Calculated properties

Calculations on the Mo3Os/Si (111) contact with r2SCAN with HSE06 band edges (remark: this method failed its lab check) yield a Φ_Bn of 0.48 eV and a Φ_Bp of 0.64 eV. Calculations on a-SiO2 with a Sn3Sc overlayer with r2SCAN with HSE06 band edges (remark: a learned potential made the glass; doubtful) yield a Φ_Bp of 5.294 eV. With r2SCAN, we obtain for Bi_As at the Al0.5Ga0.5As/GaAs(001) interface (1.56×10¹⁴ cm⁻²) a segregation energy from bulk GaAs of 0.00 eV, a segregation energy from bulk Al0.5Ga0.5As of -0.19 eV, an energy of partitioning from GaAs into Al0.5Ga0.5As of 0.19 eV and a band offset shift (Al0.5Ga0.5As − GaAs) of 0.00 eV. With a dielectric-dependent hybrid+SOC, we obtain for the KNbO3/Ca0.5Pb0.5Zr0.5Ti0.5O3 heterojunction grown on Ba0.5Pb0.5Hf0.5Ti0.5O3(001) (remark: this method failed a lab check: barrier for electrons) a conduction band discontinuity ΔE_c (positive if higher in Ca0.5Pb0.5Zr0.5Ti0.5O3) of 1.223 eV. With r2SCAN, we obtain for the LaSe/ZnO (000-1) contact an interface energy of -2.20 J m⁻². Calculations on Si→Ge substitution at the NiSi(212)/Si(001) junction interface (1.69×10¹⁴ cm⁻²) with r2SCAN (remark: the contact is strongly strained; an idealized interface; this method failed its lab check) yield an energy of segregation from the silicon interior to the interface of -0.05 eV, a segregation energy from bulk NiSi of -0.46 eV and an impurity energy in bulk NiSi relative to bulk silicon of 0.41 eV. Calculations on I-42d AgAlSe2(110) on I-42d MgGeP2(110) with r2SCAN+rVV10 (remark: not checked against measurements) yield a valence band discontinuity ΔE_v (positive if higher in AgAlSe2) of -0.16 eV and a conduction band discontinuity ΔE_c (positive if higher in AgAlSe2) of -0.07 eV. With r2SCAN with hybrid band edges, we obtain for a-Al0.9Ta0.1O1.6/GaN (remark: a learned potential made the glass) a valence band offset (barrier for holes) of 1.542 eV. With r2SCAN with hybrid band edges, we obtain for a-La0.6Ga0.4O1.5/Si (remark: a learned potential made the glass; this method failed its lab check) a conduction band offset (La0.6Ga0.4O1.5 relative to Si) of 1.257 eV and a valence band offset (barrier for holes) of 2.986 eV. Calculations on the TiSi (110) [Pnma]/AgCl (100) [Fm-3m] interface with r2SCAN+rVV10 (remark: this method failed a lab check: work of separation) yield an interface separation energy of 1.42 J m⁻². Calculations on Cmcm CaSO4(010) on Fm-3m LuN(100) with r2SCAN+rVV10 yield an interface separation energy of 0.69 J m⁻², a shortest interatomic distance across the interface of 2.31 Å and an interface dipole barrier of -0.36 eV. Calculations on the ZrO2 (101) [P42/nmc]/Cu3AsS4 (010) [Pmn21] interface with r2SCAN+rVV10 yield an interface separation energy of 0.78 J m⁻², a shortest interatomic distance across the interface of 2.01 Å and an interface dipole barrier of -0.34 eV.